Within r2SCAN meta-GGA, an O atom (bonded to 1 In, 1 Ga and 2 Zn; 2.90 Å from the defect) at an O vacancy holding two H (charge 0; as two H on metals; the missing O was bonded to 2 In, 1 Ga and 1 Zn; nearest metals Ga at 1.7 Å, Zn at 2.0 Å, In at 2.2 Å, In at 2.6 Å and Zn at 3.3 Å) in InGaZnO₄ quenched into the amorphous state at 3 K ps⁻¹ (remark: such values missed their lab check; a learned potential made the glass) is found to have a quadrupole coupling C_Q of ¹⁷O of 2.20 MHz and a field-gradient asymmetry η of 0.29.